With transition-state theory on optB88-vdW//r²SCAN+rVV10, we obtain for the reaction Ru(EtCp)2 → Ru(EtCp)* + EtCp* (Ru(EtCp)2 = bis(ethylcyclopentadienyl)ruthenium) at a full inhibitor layer of benzenethiol (bound by PhSH → C6H5S* + ½ H2; 5.4 per nm²), less one molecule per cell, on bare Cu(111) (1.48 nm² cell, gas at 10 Pa) (remark: not checked against measurements; a surface atom is drawn up, over an unknown barrier; from a constrained structure, not a true saddle; with estimated vibrations) a log10[k(250 °C)/s⁻¹] for the adsorbed precursor state reacting of -18.8.
Calculations on the reaction O-H* + MoF6 → O-MoF5* + HF at a full inhibitor layer of (dimethylamino)trimethylsilane (bound by SiMe3(NMe2) + H* → SiC3H9* + C2H7N; 2.8 per nm²) on amorphous SiO2 film surface with an areal OH density of 4.1/nm² (1.45 nm² supercell, gas pressure 10 Pa) with transition-state theory on HSE06-D3(BJ)//r²SCAN+rVV10 (remark: not checked against measurements; one patch of a glass that a learned potential made; the slab has a lower form; with estimated vibrations) yield a log10[k(400 °C)/s⁻¹] for the adsorbed precursor state reacting of -3.5.
With transition-state theory on HSE06-D3(BJ)//r²SCAN+rVV10, we obtain for the reaction O-H* + MoCl5 → O-MoCl4* + HCl at a full inhibitor layer of 1-octanethiol (bound by OctSH + OH* → C8H17S* + H2O; 4.5 per nm²) on amorphous Al2O3 film surface with an areal OH density of 7.2/nm² (1.11 nm² supercell, gas pressure 10 Pa) (remark: not checked against measurements; a higher saddle may lie on the way; from a constrained structure, not a true saddle; its electronic state is in doubt; one patch of a glass that a learned potential made; the slab has a lower form; with estimated vibrations) a log10[k(400 °C)/s⁻¹] for the adsorbed precursor state reacting of -6.4.
Calculations on the reaction N-H* + MoCl5 → N-MoCl4* + HCl at a full inhibitor layer of CF3C2H4SH (bound by CF3C2H4SH + NH2* → C3H4SF3* + NH3; 3.4 per nm²) on amorphous Si3N4 with 4.3 NH2 and 4.3 NH per nm² (1.16 nm² cell, gas at 10 Pa) with transition-state theory on optB88-vdW//r²SCAN+rVV10 (remark: not checked against measurements; from a constrained structure, not a true saddle; its edge-sharing tetrahedra may be unusually reactive; one patch of a glass that a learned potential made; the slab has a lower form; with estimated vibrations) yield a log10[k(400 °C)/s⁻¹] for the adsorbed precursor state reacting of 1.1.
With transition-state theory on ωB97M-V//r²SCAN+rVV10, we obtain for the reaction Si-H* + Hf(MeCp)2Me2 → Si-Me* + HfH(MeCp)2Me (Hf(MeCp)2Me2 = dimethylbis(methylcyclopentadienyl)hafnium) on H-capped silicon (100)-(2×1) surface, one H on each atom of the dimers (1.18 nm² supercell, gas pressure 10 Pa) (remark: r2SCAN+rVV10 missed its lab check on sticking probabilities; crowded by its periodic images; with estimated vibrations) a log10[k(250 °C)/s⁻¹] for the adsorbed precursor state reacting of -1.0.
Calculations on the reaction [C4H9S]* + HfCp2Cl2 → Cl* + [C4H9S]Hf(C5H5)2Cl (HfCp2Cl2 = dichlorobis(cyclopentadienyl)hafnium) at a full inhibitor layer of butanethiol (bound by BuSH + OH* → C4H9S* + H2O; 3.3 per nm²), less one molecule per cell, on amorphous HfO2 film surface with an areal OH density of 6.7/nm² (1.19 nm² supercell, gas pressure 10 Pa) with transition-state theory on optB88-vdW//r²SCAN+rVV10 (remark: not checked against measurements; from a constrained structure, not a true saddle; one patch of a glass that a learned potential made; the constraint may raise the top; the products lie above the transition state; with estimated vibrations) yield a log10[k(250 °C)/s⁻¹] for the adsorbed precursor state reacting of 4.0.
With transition-state theory on optB88-vdW//r²SCAN+rVV10, we obtain for the reaction [C4H7O]* + HfCl4 → Cl* + [C4H7O]HfCl3* at a full inhibitor layer of butanal (bound by butanal → C4H7O* + ½ H2; 5.6 per nm²), less one molecule per cell, on TiN(100) (clean surface) (1.78 nm² supercell, gas pressure 10 Pa) (remark: not checked against measurements; from a constrained structure, not a true saddle; the rate leaves out the wait in a deeper state, so may be far too fast; the top may be a constrained point on the way into the layer; with estimated vibrations) a log10[k(250 °C)/s⁻¹] for the adsorbed precursor state reacting of 10.6.
With transition-state theory on optB88-vdW//r²SCAN+rVV10, we obtain for the reaction [C6H6N]* + AlMe3 → Me* + [C6H6N]AlMe2* (AlMe3 = trimethylaluminium) at a full inhibitor layer of aniline (bound by aniline → C6H6N* + ½ H2; 1.9 per nm²) on bare (0001) face of ruthenium (1.57 nm² supercell, gas pressure 10 Pa) (remark: not checked against measurements; a higher saddle may lie on the way; from a constrained structure, not a true saddle; with estimated vibrations) a log10[k(250 °C)/s⁻¹] for the adsorbed precursor state reacting of 8.7.